Calculated properties

| formula | symmetry | method | computed Eg [eV] |
|---|---|---|---|
| triclinic Al₂Ga₄P₃As₃ | P1, #1 | DFT-PBEsol | 1.29 |
| cubic ordered Cd₀.₇₅Zn₀.₂₅Se | P4̄3m, #215 | DFT-HSE06 | 1.57 |